DFT results

Ag3Cu2NiSn2 [R3m, rhombohedral], at 12 GPa; LDA; electronic density of states near the Fermi level (within about 0.2 eV) 0.328 states/eV per atom
HfZrN2 [P-6m2, hexagonal]; MS2; electronic density of states near the Fermi level (within about 0.2 eV) 0.266 states/eV per atom
Ni4GeSi [P-6m2, hexagonal], at 2.5 GPa; PBE; electronic density of states near the Fermi level (within about 0.2 eV) 0.574 states/eV per atom
TaAl [Cmmm, orthorhombic]; r²SCAN+rVV10; electronic density of states near the Fermi level (within about 0.2 eV) 0.406 states/eV per atom
ZrHf2TiSi4 [Pmm2, orthorhombic]; r2SCAN (remark: doubtful: the k-mesh, or the interpolation on it, may be too coarse); electronic density of states near the Fermi level (within about 0.2 eV) 0.402 states/eV per atom
Ag4NCl [P-6m2, hexagonal]; vdW-DF; electronic density of states near the Fermi level (within about 0.2 eV) 0.229 states/eV per atom
VTiO4 [Cmmm], on the lattice of ZrTiO4; PBEsol; electronic density of states near the Fermi level (within about 0.2 eV) 0.651 states/eV per atom; spin polarisation in the vicinity of the Fermi level 100 %; largest on-site spin moment 1.046 Bohr magnetons
B2 CoAl [Pm-3m]; r2SCAN; electronic density of states near the Fermi level (within about 0.2 eV) 0.362 states/eV per atom; mean Fermi speed 3.227 10⁵ m/s
YO [F-43m], -2% biaxial strain in the (110) plane; SCAN; electronic density of states near the Fermi level (within about 0.2 eV) 0.726 states/eV per atom; mean Fermi speed 4.024 10⁵ m/s
Au2ZnSnO4 [P-3m1, trigonal]; LDA; electronic density of states near the Fermi level (within about 0.2 eV) 0.640 states/eV per atom
half-Heusler ErNiBi; PBEsol; electronic density of states near the Fermi level (within about 0.2 eV) 1.785 states/eV per atom; mean Fermi speed 0.996 10⁵ m/s; spin polarisation in the vicinity of the Fermi level -82.01 %; largest on-site spin moment 2.596 Bohr magnetons
MoW2 [Fmmm, orthorhombic], on the lattice of TaW2; PBEsol; electronic density of states near the Fermi level (within about 0.2 eV) 0.502 states/eV per atom; mean Fermi speed 7.503 10⁵ m/s; direction-averaged ωp 7.389 eV; product of resistivity and electron mean free path, averaged over directions 7.931 10⁻¹⁶ Ω m²
NbWO4 [Cmmm]; PBE; electronic density of states near the Fermi level (within about 0.2 eV) 0.496 states/eV per atom
VAs2 [P6222, hexagonal]; WC; electronic density of states near the Fermi level (within about 0.2 eV) 0.752 states/eV per atom
VNiSi [P-62m, hexagonal]; vdW-DF-C09 (remark: not the ground state); electronic density of states near the Fermi level (within about 0.2 eV) 0.959 states/eV per atom; spin polarisation in the vicinity of the Fermi level 19.62 %; largest on-site spin moment 0.527 Bohr magnetons
Ni5Pd3 [I4/mmm], +1% biaxial strain in the (001) plane, other dimensions held; PBEsol; electronic density of states near the Fermi level (within about 0.2 eV) 1.729 states/eV per atom; spin polarisation in the vicinity of the Fermi level -79.73 %; largest on-site spin moment 0.816 Bohr magnetons
Ag2Cl3 [R-3c, rhombohedral]; r2SCAN; electronic density of states near the Fermi level (within about 0.2 eV) 1.066 states/eV per atom
NbCu [R-3m, rhombohedral]; revPBE; electronic density of states near the Fermi level (within about 0.2 eV) 0.902 states/eV per atom; mean Fermi speed 5.211 10⁵ m/s
EuGe2-type CaSi2 [P-3m1, trigonal]; LDA; electronic density of states near the Fermi level (within about 0.2 eV) 0.208 states/eV per atom; mean Fermi speed 6.452 10⁵ m/s; direction-averaged ωp 3.532 eV; basal-plane Drude plasma energy ħω_p 3.842 eV; Drude plasma energy ħω_p along the c axis 2.812 eV; product of resistivity and electron mean free path, averaged over directions 28.36 10⁻¹⁶ Ω m²
PrNi2Sb2 [I4/mmm, tetragonal], at 1.5 GPa; PBE (remark: not the ground state; doubtful: the cells may be in different spin or electronic states, so their differences needn't come from the stated change); electronic density of states near the Fermi level (within about 0.2 eV) 1.564 states/eV per atom; spin polarisation in the vicinity of the Fermi level 71.70 %; largest on-site spin moment 2.231 Bohr magnetons
Si3C [R3m, rhombohedral], at 15 GPa; PBE; electronic density of states near the Fermi level (within about 0.2 eV) 0.238 states/eV per atom; mean Fermi speed 9.319 10⁵ m/s
Mn2AsP2 [P63/mmc, hexagonal], +0.75% biaxial strain in the (11-20) plane; rev-vdW-DF2; electronic density of states near the Fermi level (within about 0.2 eV) 0.736 states/eV per atom; strain energy per atom 1.113 meV per atom; average of the two in-plane principal stresses (tension taken as positive) 1.847 GPa
alpha-WP2, +4.5% shear strain between [010] and [001]; PBEsol; electronic density of states near the Fermi level (within about 0.2 eV) 0.254 states/eV per atom; strain energy per atom 7.303 meV per atom; shear component of the stress tensor 3.490 GPa
cubic SrRuO3; PBE; electronic density of states near the Fermi level (within about 0.2 eV) 0.503 states/eV per atom; spin polarisation in the vicinity of the Fermi level 1.21 %; largest on-site spin moment 0.913 Bohr magnetons; vs experimental value: SrRuO3 (perovskite, Pnma): ordered moment = 1.4 μB (for Ru, neutron diffraction)